Simulation summary

At the r²SCAN level, Zr$_{3}$C in R$\bar{3}$m shows an interband ε2 (3 eV) of 15 and an interband ε2 (5 eV) of 9.5.
At the r²SCAN level, SnRh$_{2}$Mg$_{4}$Si in P$\bar{6}$m2 shows an interband ε2 (3 eV) of 8.8 and an interband ε2 (5 eV) of 7.5.
At the r²SCAN level, Sn$_{2}$Pd$_{4}$Sr$_{3}$ in C2/m shows an interband ε2 (3 eV) of 5.9 and an interband ε2 (5 eV) of 5.0.
At the r²SCAN level, Ga$_{2}$InAg$_{6}$ in P$\bar{1}$ shows an interband ε2 (3 eV) of 8.7 and an interband ε2 (5 eV) of 3.4.
At the r²SCAN level, GaAgCa$_{4}$ in P4/mmm shows an interband ε2 (3 eV) of 2.7 and an interband ε2 (5 eV) of 3.4.
According to r²SCAN, Hf$_{3}$PN$_{6}$ in Cmc2$_{1}$ has an interband ε2 (0.5 eV) of 6.6, an interband ε2 (0.75 eV) of 3.3, an interband ε2 (1 eV) of 3.2, an interband ε2 (1.25 eV) of 3.0, an interband ε2 (1.5 eV) of 2.4 and an interband ε2 (2 eV) of 1.4.
According to r²SCAN, MgPdInSn in P3m1 has an interband ε2 (0.5 eV) of 11, an interband ε2 (0.75 eV) of 14, an interband ε2 (1 eV) of 8.3, an interband ε2 (1.25 eV) of 25, an interband ε2 (1.5 eV) of 32 and an interband ε2 (2 eV) of 30.
According to r²SCAN, RhYCaGe$_{2}$ in C2/m has an interband ε2 (3 eV) of 11 and an interband ε2 (5 eV) of 7.1.